Simulation summary

Calculations on Ca2LaNi2Pt7 (R-3m) with r2SCAN yield a formation energy of -0.86 eV per atom.